Computed values

Crystal  System  Theory  Remark  log10 of the effective first-order rate constant in s⁻¹ for 100 Pa of coreactant at 200 °C  log10 of the effective first-order rate constant in s⁻¹ for 100 Pa of coreactant at 300 °C  log10 of the effective first-order rate constant in s⁻¹ for 100 Pa of coreactant at 400 °C
gas-phase reaction WEt6 + NH3 → WEt5(NH2) + C2H6  -  transition-state theory on ωB97M-V//PBE0-D3(BJ)  not checked against measurements; the barrier from the reactants' complex may be much higher  -6.1  -4.6  -3.5
gas-phase reaction AlH3 + HF → AlH2F + H2  -  transition-state theory on r²SCAN-D4//PBE0-D3(BJ)  not checked against measurements; the reactants first form a complex; the barrier from the reactants' complex may be much higher; at the collision or kT/h limit  7.0  7.0  7.0
gas-phase reaction TiEt4 + NH3 → TiEt3(NH2) + C2H6  -  transition-state theory on PBE0-D3(BJ)  not checked against measurements; the barrier from the reactants' complex may be much higher  -3.5  -2.6  -2.0
gas-phase reaction TeCl2 + NH3 → TeCl(NH2) + HCl  -  transition-state theory on ωB97M-V//PBE0-D3(BJ)  not checked against measurements; the saddle lies below the separated products; the barrier from the reactants' complex may be much higher  -0.1  0.3  0.6
gas-phase reaction V(OMe)4 + H2O → V(OH)(OMe)3 + MeOH  -  transition-state theory on PBE0-D3(BJ)  not checked against measurements; the barrier from the reactants' complex may be much higher  -0.2  0.2  0.6
gas-phase reaction Ir(C5Me5)(CO)2 + NH3 → Ir(NH2)(CO)2 + C5Me5H  -  transition-state theory on CCSD(T)//PBE0-D3(BJ)  not checked against measurements; the saddle lies below the separated products; the barrier from the reactants' complex may be much higher  -13.7  -11.0  -9.1
gas-phase reaction ZnEt2 + NH3 → ZnEt(NH2) + C2H6  -  transition-state theory on PBE0-D3(BJ)  not checked against measurements; the barrier from the reactants' complex may be much higher  -8.1  -6.2  -4.8
gas-phase reaction Rh(allyl)(chd) + H2 → RhH(chd) + propene  chd: 1,3-cyclohexadiene  transition-state theory on CCSD(T)//PBE0-D3(BJ)  not checked against measurements; a lower saddle may have been missed; oxidative addition wasn't searched  -15.4  -12.0  -9.6